Simulation summary

amorphous In-Ga oxide (In:Ga = 2:1), In atom (bonded to 6 O at 2.06 to 2.42 Å), defect-free, quenched sample 4
functional: r²SCAN
remark: such values missed their lab check, which had only other elements; a learned potential made the glass; the sign means little, as η is near 1
quadrupole coupling C_Q of ¹¹⁵In: -245 MHz
field-gradient asymmetry η: 0.99

amorphous In-Zn-O with In:Zn = 2:1, In atom (bonded to 6 O at 2.08 to 2.34 Å), defect-free, quenched sample 5
functional: r²SCAN
remark: such values missed their lab check, which had only other elements; a learned potential made the glass
quadrupole coupling C_Q of ¹¹⁵In: 256 MHz
field-gradient asymmetry η: 0.68

amorphous In-Zn oxide (In:Zn = 5:1), In atom (bonded to 5 O; 3.76 Å from the defect) at an O vacancy holding one H (charge -1; as H on metal; the missing O was bonded to 4 In; nearest metals In at 1.9 Å, In at 2.0 Å, In at 2.3 Å, In at 2.9 Å and Zn at 3.7 Å)
functional: r²SCAN
remark: such values missed their lab check, which had only other elements; a learned potential made the glass; it may ionize in a larger cell; metals trap two of the electrons, and in HSE06 such forms are almost never as stable as charge +1
quadrupole coupling C_Q of ¹¹⁵In: 236 MHz
field-gradient asymmetry η: 0.26